Calculated properties

[r²SCAN] germanium (203) (P4₃2₁2): γ_surf = 0.85 J/m2 [measured: Ge (Fd-3m): surface energy 1.06 J/m² ({111} implied)]
[r²SCAN+rVV10] ordered Mg₀.₆Hg₀.₄Se (001) (I4̄m2) (remark: may be polar): γ_surf = 1.35 J/m2
[r²SCAN+rVV10] Ti1 W7 (112̄0) (R3̄m): γ_surf = 3.74 J/m2
[r²SCAN] Fe1 Sb2 Sc6 (112̄0) (P6̄2m): γ_surf = 1.10 J/m2
[r²SCAN] iron trialuminide (110) (P4₂/mnm), ISPIN = 1 (remark: may be polar): γ_surf = 2.03 J/m2
[r²SCAN] Fe8 Mn1 (110) (I4/mmm): γ_surf = 2.31 J/m2
[r²SCAN] B3 Nb1 V1 (101) (Cmcm): γ_surf = 2.73 J/m2
[r²SCAN] KAgO (I4/mmm), (110) surface: γ_surf = 0.28 J/m2
[r²SCAN] Ag3 Na1 O2 (110) (Ibam): γ_surf = 0.62 J/m2
[r²SCAN] Fe2 La2 S5 (041) (Cmc2₁) (remark: may be polar): γ_surf = 0.73 J/m2
[r²SCAN] Fe6Ge5 (C2/m), (201) surface: γ_surf = 1.28 J/m2
[r²SCAN] ordered PbHf₀.₇₅Ti₀.₂₅O₃ (100) (Pm): γ_surf = 1.00 J/m2
[r²SCAN] Ir1 Mo5 Ta6 (011) (Immm): γ_surf = 3.32 J/m2
[r²SCAN] N1 O3 Zr8 (221̄) (P2/m): γ_surf = 1.98 J/m2
[r²SCAN+rVV10] In3 Pd1 Sn4 (111) (I4/mmm) (remark: perhaps lowered by a distortion): γ_surf = 0.27 J/m2
[r²SCAN] SrMg2Au (Cmcm), (010) surface: γ_surf = 0.61 J/m2